SevenNet-l3i5 (machine-learned potential) run on Sn2FeTaLa (Cmmm), SL with (m, n) = (2, 2) finished: cell volume per atom = 23 Å³/atom
HSE06 run on Al8Fe2CoMn (P4/mmm), SL with (m, n) = (1, 1) finished: cell volume per atom = 13 Å³/atom